At the DFT-PBEsol level, the V_Pd (q = 0) defect in a sheet of Cl2Pd (supercell size: 36 atoms) shows an ionization energy of 6.33 eV.
According to DFT-HSE06, a neutral Gd vacancy in Gd3Cu3Sb4 (I-43d) (40-atom cell) has a largest atomic spin magnetic moment of 6.877 Bohr magnetons.
At the SevenNet-l3i5 (machine-learned potential) level, BaNi2Zn3 (Cmcm) shows a Hill shear modulus of 22.27 GPa, a modulus of elasticity (Hill average) of 60.63 GPa, a maximum phonon frequency at Γ (simulation cell) of 255.3 1/cm, a VRH Poisson's ratio of 0.361, an aggregate compressional wave velocity VP of 3.870 km/s and a speed of sound (shear waves, polycrystal) of 1.804 km/s.
At the EAM (force field) level, Co2CuNi2 (P-3m1) shows a Hill shear modulus of 70.58 GPa, a modulus of elasticity (Hill average) of 184.9 GPa, an elastic stiffness coefficient c11 of 275.0 GPa, an elastic stiffness coefficient c12 of 129.4 GPa, an elastic stiffness coefficient c13 of 90.08 GPa and an elastic stiffness coefficient c33 of 294.1 GPa.
According to DFT-r2SCAN, Pd4Cu3InSn (Cm) has a V/N of 14.9 Å3/atom.
According to optPBE-vdW, a (001) film of Nb2W (about 10 Å thick, with Ta for the outermost Nb) has an electron work function of 4.28 eV.
According to r²SCAN+rVV10, Os substituting for Ru in Ba2MgRuO6 (Fm-3m) (1 in 4) (remark: not the ground state) has a substitutional energy of -1.48 eV.
According to DFT-HSE06, C substituting for Si (site 1 of 4) in SiO2 (C2) (5% C) has a calculated largest eigenvalue gap in the neighborhood of the Fermi level of 7.587 eV and a calculated ε(lowest unoccupied) − ε(highest occupied) of 7.587 eV. In experiments on undoped SiO2 (phase not stated), the band gap is 8.8 eV.
According to DFT (LDA), a two-dimensional structure of Ga4SSe3 (Pmc21) (1-layer slab) (remark: doubtful) has an ionization energy of 6.11 eV.
According to DFT-HSE06, an As2Mg2Sr(10-11) slab (P-3m1) (t_film = 10.1 Å) has an ionization energy of 4.18 eV.
At the MACE-MPA-0 (machine-learned potential) level, the V_Al (q = 0) defect (site 2 of 3) in Al5PtRh4 (P4/mmm) (40-site supercell, all Δμ = 0 relative to the elemental phases) shows a ΔEf of 1.67 eV.
At the DFT-r2SCAN level, Cd2Hg2STe3 (Cm) shows a calculated ε(lowest unoccupied) − ε(highest occupied) of 0.000 eV.
According to PET-OMat-S (machine-learned potential), the (10-10) surface of Ca2HfIr3 (P63/mmc) (4.9 Å film) has a γ_surf of 1.24 J/m^2.
According to vdW-DF, the P_S defect (next to 2 Sn and 1 Ti) in S8Sn2TiZr (P2/m) (1 of 16 replaced) has an electronic density of states near the Fermi level (within about 0.4 eV) of 0.234 states/eV per atom.
At the vdW-DF-C09 level, a neutral Ga vacancy (6-fold site) in Y2Pd2Ga3 (C2/m) (28-atom cell) shows an electronic density of states near the Fermi level (within about 0.4 eV) of 0.609 states/eV per atom.
At the DD-RSH-CAM level, the Ge_Nb (q = 0) defect in GeNbO6Sc (P42nm) (supercell size: 36 atoms) shows a calculated largest eigenvalue gap in the neighborhood of the Fermi level of 3.225 eV, a calculated ε(lowest unoccupied) − ε(highest occupied) of 1.024 eV, a M_tot per cell of 1 Bohr magnetons and a largest atomic spin magnetic moment of 0.372 Bohr magnetons.